Computed values

- FeHNiO$_{6}$Te in P2$_{1}$, No. 4: r2SCANh calculated minimum direct band gap 2.31 eV, crystallographic density D$_{x}$ 5.72 g/cc, signed distance to the hull of all other phases (positive above) 41 meV atom⁻¹
- La3Rh2Pt in P63/mmc: r2SCAN formation energy from the elements -0.96 eV/atom